Calculated properties

MoSeTe (space group R3m), two-dimensional (2D) nanosheet, 2 monolayers by LDA (remark: doubtful) -> directionally averaged hole effective mass (harmonic mean) 1.302 m_0